Computed values

Q: What does GGA-PBEsol give for the rutile WO₂(100) surface (t_film = 5.0 Å) (remark: doubtful: it includes the strain energy of another functional's geometry)?
A: The surface energy is 1.96 J/m².

Measurements on CdTe (F-43m) find an electron affinity of 4.4 eV (approximate value).
Q: What does GGA-PBE give for the wurtzite CdTe(10-10) surface [P6₃mc, No. 186] (t_film = 16.2 Å)?
A: The electron affinity is 4.24 eV.